When Sc₂O₂S (P3̄m1) is calculated with DFT-r2SCAN, the calculated band gap Eg is 2.42 eV. When cesium lead zinc selenide (Cs₂PbZn₂Se₄) (C2/m) (fixed Cs₂PbZn₂S₄ cell) is calculated with DFT-HSE06, the calculated band gap Eg is 1.94 eV. When ordered AgGa₂.₅Al₀.₅ (I4/mmm) is calculated with HSE12s, the calculated band gap Eg is 0.00 eV. We ran DFT-r2SCAN on Mo2GeN (P63/mmc) and found that its calculated band gap Eg is 0.00 eV. When strontium aluminum silicide (SrAlSi₂) (P3̄m1) is calculated with DFT (LDA), the calculated band gap Eg is 0.00 eV. When Ag₂InAlS₂Se₂ (P1) is calculated with DFT-r2SCAN, the calculated band gap Eg is 1.31 eV. When titanium rhodium germanide (TiRh₂Ge₂) (Fmmm) is calculated with DFT-r2SCAN, the calculated band gap Eg is 0.00 eV. When hafnium titanium niobium nitride (HfTi₂NbN₄) (P3m1) is calculated with DFT-HSE06, the calculated band gap Eg is 0.00 eV. We ran PBEsol+D3(BJ) on sodium thallium telluride (NaTlTe₂) (P4̄m2) (fixed NaInTe₂ cell) (remark: doubtful: the gap is so narrow that the bands may be crossed or inverted) and found that its calculated band gap Eg is 0.10 eV. When intermetallic Li₅Pt (P6̄2m) is calculated with DFT-PBEsol, the calculated band gap Eg is 0.00 eV. We ran DFT-HSE06 on Tl2CdPbBr6 (R3) (on the lattice of Tl2SrPbBr6) and found that its calculated band gap Eg is 3.11 eV. We ran DFT-r2SCAN on hafnium tungsten boride (Hf₂WB₂) (P4/mbm) and found that its calculated band gap Eg is 0.00 eV. We ran DFT (LDA) on cesium cadmium copper selenide (CsCdCuSe₂) (Cmme) and found that its calculated band gap Eg is 1.52 eV. When titanium tin oxide (Ti₆Sn₂O) (Fm3̄m) is calculated with r²SCAN+rVV10, the calculated band gap Eg is 0.00 eV. When RbGaGeBr₅Cl (P1) is calculated with TPSSh, the calculated band gap Eg is 2.88 eV. When Ti₃Au₂NiGaAl₂ (Amm2) (fixed Ti₃Rh₂NiGaAl₂ cell) is calculated with HSE12s, the calculated band gap Eg is 0.00 eV.